Calculated properties

Q: What does harmonic transition-state theory on r2SCAN+rVV10//rev-vdW-DF2 give for conversion of the ring species cyclo[CH(CH2CH3)CH2CH2CH2CH2CH2]* to cyclo[C(CH2CH3)CH2CH2CH2CH2CH2]* with release of H* onto Ru(10-11) (remark: the same calculation in rev-vdW-DF2 missed its lab check on barriers)?
A: The log10 of the forward rate constant in s⁻¹ (200 °C) is 5.0, the log10 of the forward rate constant in s⁻¹ (300 °C) is 6.2, the log10 of the forward rate constant in s⁻¹ (400 °C) is 7.2, the log10 of the backward rate constant in s⁻¹ (300 °C, per site at unit coverages) is 4.4 and the log10 of the reaction probability per collision from the gas (300 °C) is -0.2.

Q: What does harmonic transition-state theory on optB88-vdW//rev-vdW-DF2 give for the elementary step H2O* + Br* → HBr* + OH* on β-Mo2N(001) with mixed Mo/N termination (remark: the same calculation in rev-vdW-DF2 missed its lab check on barriers; only an estimate, as no saddle converged)?
A: The log10 of the forward rate constant in s⁻¹ (200 °C, per site at unit coverages) is -2.5, the log10 of the forward rate constant in s⁻¹ (300 °C, per site at unit coverages) is 0.2 and the log10 of the forward rate constant in s⁻¹ (400 °C, per site at unit coverages) is 2.1.

Task: estimate the harmonic transition-state theory on RPBE//rev-vdW-DF2 result for the reaction Ru(acac)2(CO)2* → Ru(CH3C(O)CC(CH3)O)(acac)(CO)2* + H* on Al-terminated RuAl(100) (acac: acetylacetonate).
Answer: log10 of the forward rate constant in s⁻¹ (200 °C) 4.6, log10 of the forward rate constant in s⁻¹ (300 °C) 6.2, log10 of the forward rate constant in s⁻¹ (400 °C) 7.3 and log10 of the reaction probability per collision from the gas (300 °C) -2.4

Task: estimate the harmonic transition-state theory on rev-vdW-DF2 result for CCHCHC* dissociation to 2 CHC* on the Al/Ir termination of IrAl(110) (remark: this method missed its lab check on barriers).
Answer: log10 of the forward rate constant in s⁻¹ (200 °C) -5.3, log10 of the forward rate constant in s⁻¹ (300 °C) -1.9, log10 of the forward rate constant in s⁻¹ (400 °C) 0.4 and log10 of the backward rate constant in s⁻¹ (300 °C, per site at unit coverages) 2.8

Q: What does harmonic transition-state theory on r2SCAN+rVV10//rev-vdW-DF2 give for surface decomposition of CH3C(CH3)N* to CH3C(CH2)N* + H* on the Al termination of θ-CuAl2(001) (remark: the same calculation in rev-vdW-DF2 missed its lab check on barriers)?
A: The log10 of the forward rate constant in s⁻¹ (200 °C) is 3.5, the log10 of the forward rate constant in s⁻¹ (300 °C) is 5.3, the log10 of the forward rate constant in s⁻¹ (400 °C) is 6.5 and the log10 of the backward rate constant in s⁻¹ (300 °C, per site at unit coverages) is 5.1.

Q: What does harmonic transition-state theory on optB88-vdW//rev-vdW-DF2 give for the surface reaction MoCl5* + B* ⟶ MoCl4* + BCl* on the Mo(321) slab (remark: the same calculation in rev-vdW-DF2 missed its lab check on barriers; the barrier may be far too high, as the path may not begin at the reactant's lowest pose; further bonds break past the saddle)?
A: The log10 of the forward rate constant in s⁻¹ (200 °C, per site at unit coverages) is 0.1, the log10 of the forward rate constant in s⁻¹ (300 °C, per site at unit coverages) is 2.3, the log10 of the forward rate constant in s⁻¹ (400 °C, per site at unit coverages) is 3.8 and the log10 of the backward rate constant in s⁻¹ (300 °C, per site at unit coverages) is -2.4.

Task: estimate the harmonic transition-state theory on r2SCAN+rVV10//rev-vdW-DF2 result for dissociation of adsorbed CH3CH2C into adsorbed CH3CHC and an adsorbed H atom on Al-terminated γ-TiAl(110) (remark: the same calculation in rev-vdW-DF2 missed its lab check on barriers; the slab's lower magnetic state isn't used).
Answer: log10 of the forward rate constant in s⁻¹ (200 °C) 3.8, log10 of the forward rate constant in s⁻¹ (300 °C) 5.4, log10 of the forward rate constant in s⁻¹ (400 °C) 6.5 and log10 of the backward rate constant in s⁻¹ (300 °C, per site at unit coverages) 4.5

Q: What does harmonic transition-state theory on r2SCAN+rVV10//rev-vdW-DF2 give for RhCl(PF3)2* dissociation into RhCl(PF3)* and PF3* on the Al/Rh-terminated RhAl(110) surface (remark: the same calculation in rev-vdW-DF2 missed its lab check on barriers; it probably has a faster way to split; only an estimate, as no saddle converged)?
A: The log10 of the forward rate constant in s⁻¹ (200 °C) is 5.8, the log10 of the forward rate constant in s⁻¹ (300 °C) is 7.2, the log10 of the forward rate constant in s⁻¹ (400 °C) is 8.1, the log10 of the backward rate constant in s⁻¹ (300 °C, per site at unit coverages) is -2.1 and the log10 of the reaction probability per collision from the gas (300 °C) is 0.0.

Q: What does harmonic transition-state theory on r2SCAN+rVV10//rev-vdW-DF2 give for the reaction SiBr* → Br* + Si* on Si-terminated TiSi(210) (axes b < c < a) (remark: the same calculation in rev-vdW-DF2 missed its lab check on barriers)?
A: The log10 of the forward rate constant in s⁻¹ (200 °C) is 11.8, the log10 of the forward rate constant in s⁻¹ (300 °C) is 11.9, the log10 of the forward rate constant in s⁻¹ (400 °C) is 12.0 and the log10 of the backward rate constant in s⁻¹ (300 °C, per site at unit coverages) is 8.7.

Task: estimate the harmonic transition-state theory on r2SCAN+rVV10//rev-vdW-DF2 result for the reaction Ti(CH3NCH2)* → Ti* + CH3NCH2* on N/Ti-terminated TiN(100) (remark: the same calculation in rev-vdW-DF2 missed its lab check on barriers).
Answer: log10 of the forward rate constant in s⁻¹ (200 °C) -7.0, log10 of the forward rate constant in s⁻¹ (300 °C) -3.6, log10 of the forward rate constant in s⁻¹ (400 °C) -1.2 and log10 of the backward rate constant in s⁻¹ (300 °C, per site at unit coverages) 12.6

Task: estimate the harmonic transition-state theory on optB88-vdW//rev-vdW-DF2 result for the reaction NiCl2* + Si* → NiCl* + SiCl* on Ni/Si-terminated NiSi(111) (remark: the same calculation in rev-vdW-DF2 missed its lab check on barriers).
Answer: log10 of the forward rate constant in s⁻¹ (200 °C, per site at unit coverages) 7.5, log10 of the forward rate constant in s⁻¹ (300 °C, per site at unit coverages) 8.5, log10 of the forward rate constant in s⁻¹ (400 °C, per site at unit coverages) 9.1 and log10 of the backward rate constant in s⁻¹ (300 °C, per site at unit coverages) 5.0

Task: estimate the harmonic transition-state theory on optB88-vdW//rev-vdW-DF2 result for the elementary step SiF3N(CH3)2* + * → N(CH3)2* + SiF3* on Si-terminated NbSi2(10-12) (remark: the same calculation in rev-vdW-DF2 missed its lab check on barriers; DFT didn't follow the whole path).
Answer: log10 of the forward rate constant in s⁻¹ (200 °C) 5.1, log10 of the forward rate constant in s⁻¹ (300 °C) 6.2, log10 of the forward rate constant in s⁻¹ (400 °C) 7.0, log10 of the backward rate constant in s⁻¹ (300 °C, per site at unit coverages) 1.0 and log10 of the reaction probability per collision from the gas (300 °C) -5.8